Co2BaSb2 (I4/mmm, #139) / HISS (remark: doubtful: it relaxed to a cell whose proportions differ from the given one's by over 8%) / magnetic moment 0.8 μB/atom
NbMnSc2O7 (Cm, #8) / PBEsol / magnetic moment 0.4 μB/atom
PdNi2Ga (P4/mmm) / WC / magnetic moment 0.2 μB/atom
Au2Ti (I4/mmm, #139), biaxially strained by +1.2% in the (100) plane / mBEEF / magnetic moment 0.2 μB/atom
VGeO4 (I-4, #82), [001] axis strained uniaxially by -3% / PBEsol / magnetic moment 0.2 μB/atom
Cu2Sb-type MnAlGe (P4/nmm), +2% biaxial strain in the (110) plane, other dimensions held / HSE06 / magnetic moment 1.2 μB/atom [lab value: unstrained MnAlGe (Cu2Sb type, P4/nmm): saturation moment per atom 0.567 μB (spontaneous moment)]
TaFeO4 (I-4m2, #119), biaxially strained by -3.6% in the (001) plane / PBEsol+U / magnetic moment 0.0 μB/atom
NiPd3Mn4 (P4/mmm, #123) / HSE06 / magnetic moment 2.4 μB/atom